crystal, space group, system, functional, remark, result
As4Cd2SiSn, Aem2, -, PET-OMAD-S (machine-learned potential), -, shear modulus (Hill average) 24.31 GPa; Young's modulus (Hill average) 63.81 GPa; highest zone-centre vibration of the computed cell 386.9 cm⁻¹; energy relative to the I-4 order 20.17 meV/atom; Poisson's ratio (Hill average) 0.312; longitudinal speed of sound in a polycrystal 4.070 km/s
Co4Ti5W, P4/mmm, -, SevenNet-0 (machine-learned potential), -, shear modulus (Hill average) 18.01 GPa; Young's modulus (Hill average) 52.25 GPa; elastic constant C11 218.2 GPa; elastic constant C12 156.7 GPa; elastic constant C13 162.7 GPa; elastic constant C33 199.5 GPa
FeMnTi2, Pm-3m, -, PET-OMat-S (machine-learned potential), -, shear modulus (Hill average) 73.36 GPa; Young's modulus (Hill average) 193.1 GPa; highest zone-centre vibration of the computed cell 332.6 cm⁻¹; energy relative to the Fm-3m order -2.313 meV/atom; Poisson's ratio (Hill average) 0.316; longitudinal speed of sound in a polycrystal 6.448 km/s
AuNi2Sn, Amm2, -, SevenNet-0 (machine-learned potential), doubtful: it relaxed to a cell whose proportions differ from the given one's by over 8%, shear modulus (Hill average) 20.44 GPa; Young's modulus (Hill average) 57.98 GPa; Poisson's ratio (Hill average) 0.418; longitudinal speed of sound in a polycrystal 3.538 km/s; transverse speed of sound in a polycrystal 1.327 km/s; elastic Debye temperature 179.9 K
TiTa2Mo, Immm, -, EAM (force field), -, shear modulus (Hill average) 70.72 GPa; Young's modulus (Hill average) 187.3 GPa; Poisson's ratio (Hill average) 0.324; longitudinal speed of sound in a polycrystal 4.715 km/s; transverse speed of sound in a polycrystal 2.405 km/s; elastic Debye temperature 311.0 K
Al2N2NbTi3, P3m1, -, PET-MAD-S 1.6 (machine-learned potential), -, shear modulus (Hill average) 114.7 GPa; Young's modulus (Hill average) 273.3 GPa; elastic constant C11 277.7 GPa; elastic constant C12 53.80 GPa; elastic constant C13 97.75 GPa; elastic constant C33 279.6 GPa
AgCl3Mg, P-31m, -, PET-OMAD-S (machine-learned potential), -, shear modulus (Hill average) 6.08 GPa; Young's modulus (Hill average) 16.71 GPa; energy relative to the R-3 structure -1.63 meV/atom; Poisson's ratio (Hill average) 0.376
ordered CdS0.25Se0.75, P3m1, -, r2SCAN+rVV10, -, shear modulus (Hill average) 14.30 GPa; Young's modulus (Hill average) 39.51 GPa; elastic constant C11 75.28 GPa; elastic constant C12 48.21 GPa; elastic constant C13 41.61 GPa
RuSeTe, P2/m, -, PET-OMat-S (machine-learned potential), -, shear modulus (Hill average) 67.46 GPa; Young's modulus (Hill average) 169.2 GPa; Poisson's ratio (Hill average) 0.254; longitudinal speed of sound in a polycrystal 5.052 km/s; transverse speed of sound in a polycrystal 2.900 km/s; elastic Debye temperature 346.4 K
In3AlP2As2, P3m1, -, r2SCAN meta-GGA, -, shear modulus (Hill average) 33.67 GPa; Young's modulus (Hill average) 86.45 GPa; elastic constant C11 114.1 GPa; elastic constant C12 46.76 GPa; elastic constant C13 35.05 GPa
F6InIr, R-3, -, DFT-LDA, -, shear modulus (Hill average) 23.74 GPa; Young's modulus (Hill average) 63.87 GPa; elastic constant C11 92.98 GPa; elastic constant C12 47.05 GPa; elastic constant C13 62.24 GPa
MgZrRuRh, P-42m, -, PET-MAD-S 1.6 (machine-learned potential), -, shear modulus (Hill average) 76.29 GPa; Young's modulus (Hill average) 194.3 GPa; highest zone-centre vibration of the computed cell 321.2 cm⁻¹; energy relative to the F-43m order 24.22 meV/atom; Poisson's ratio (Hill average) 0.274; longitudinal speed of sound in a polycrystal 5.436 km/s
Hf5ZrO3, R3, -, MACE-MPA-0 (machine-learned potential), -, shear modulus (Hill average) 66.46 GPa; Young's modulus (Hill average) 175.2 GPa; elastic constant C11 271.5 GPa; elastic constant C12 137.6 GPa; elastic constant C13 106.1 GPa; elastic constant C33 218.5 GPa
BaLa4Y4, I4/mmm, on the lattice of BaEu4Y4, SevenNet-0 (machine-learned potential), -, shear modulus (Hill average) 5.46 GPa; Young's modulus (Hill average) 15.26 GPa; elastic constant C11 32.65 GPa; elastic constant C12 18.82 GPa; elastic constant C13 21.42 GPa; elastic constant C33 32.89 GPa
AlIn4NSb4, R3m, -, PET-OMAD-S (machine-learned potential), -, shear modulus (Hill average) 11.56 GPa; Young's modulus (Hill average) 32.08 GPa; elastic constant C11 57.21 GPa; elastic constant C12 44.94 GPa; elastic constant C13 32.82 GPa; elastic constant C33 95.92 GPa
B3Ta3W, R3m, -, MACE-MPA-0 (machine-learned potential), -, shear modulus (Hill average) 70.13 GPa; Young's modulus (Hill average) 192.2 GPa; elastic constant C11 450.3 GPa; elastic constant C12 191.2 GPa; elastic constant C13 194.7 GPa; elastic constant C33 260.0 GPa
Al2Ni4SnY, R-3m, on the lattice of YNi4GaAl2, MACE-MPA-0 (machine-learned potential), -, shear modulus (Hill average) 42.12 GPa; Young's modulus (Hill average) 114.5 GPa; elastic constant C11 237.4 GPa; elastic constant C12 123.5 GPa; elastic constant C13 108.7 GPa; elastic constant C33 133.0 GPa
AgAl3Ni2Y3, P-62m, -, SevenNet-0 (machine-learned potential), -, shear modulus (Hill average) 18.37 GPa; Young's modulus (Hill average) 51.28 GPa; elastic constant C11 106.6 GPa; elastic constant C12 63.70 GPa; elastic constant C13 76.87 GPa; elastic constant C33 88.23 GPa
Sc2Zn2SiGe, P-6m2, -, PET-OMat-S (machine-learned potential), -, shear modulus (Hill average) 49.61 GPa; Young's modulus (Hill average) 124.8 GPa; elastic constant C11 174.3 GPa; elastic constant C12 63.61 GPa; elastic constant C13 66.06 GPa; elastic constant C33 84.75 GPa
Ag2HgSnS2Se2, Amm2, -, PET-OMat-S (machine-learned potential), -, shear modulus (Hill average) 14.60 GPa; Young's modulus (Hill average) 39.53 GPa; highest zone-centre vibration of the computed cell 292.6 cm⁻¹; energy relative to the Fmm2 order 1.462 meV/atom; Poisson's ratio (Hill average) 0.354; longitudinal speed of sound in a polycrystal 3.343 km/s
Fe2Pt7, P-31m, -, MACE-MPA-0 (machine-learned potential), -, shear modulus (Hill average) 75.70 GPa; Young's modulus (Hill average) 205.1 GPa; elastic constant C11 340.8 GPa; elastic constant C12 186.3 GPa; elastic constant C13 170.2 GPa; elastic constant C33 384.6 GPa
ScZr4TiGe4, P4/m, on the lattice of ScZr4TiSi4, PET-OMat-S (machine-learned potential), -, shear modulus (Hill average) 74.99 GPa; Young's modulus (Hill average) 190.3 GPa; elastic constant C11 233.7 GPa; elastic constant C12 75.00 GPa; elastic constant C13 107.3 GPa; elastic constant C33 188.2 GPa
BiS4Tl2Y, P2/m, on the lattice of K2YBiS4, PET-OMAD-S (machine-learned potential), -, shear modulus (Hill average) 24.63 GPa; Young's modulus (Hill average) 62.71 GPa; Poisson's ratio (Hill average) 0.273; longitudinal speed of sound in a polycrystal 3.426 km/s; transverse speed of sound in a polycrystal 1.914 km/s; elastic Debye temperature 214.8 K
KGaGeO4, I-4, -, r2SCAN meta-GGA, -, shear modulus (Hill average) 22.51 GPa; Young's modulus (Hill average) 58.38 GPa; elastic constant C11 111.1 GPa; elastic constant C12 25.33 GPa; elastic constant C13 33.20 GPa